Calculated properties

## Ti₂InN MAX phase, -0.8% isotropic strain within the (101̄0) plane
r2SCAN meta-GGA results
lattice strain Δd/d_0 of the (101̄0) planes: 0.550 %

## hafnium gallium carbide (Hf₅Ga₂C₃) in R3̄m, +0.8% isotropic strain within the (101̄0) plane
r2SCAN meta-GGA results
lattice strain Δd/d_0 of the (101̄0) planes: -0.363 %

## Ga₇P₅Sb₂ in R3m, +0.75% isotropic strain within the (101̄0) plane
DFT (PBEsol) results
lattice strain Δd/d_0 of the (101̄0) planes: -0.594 %

## rubidium potassium silver antimonide (Rb₂KAg₃Sb₂) in R3̄m, +2% isotropic strain within the (101̄0) plane
r2SCAN meta-GGA results
lattice strain Δd/d_0 of the (101̄0) planes: -2.106 %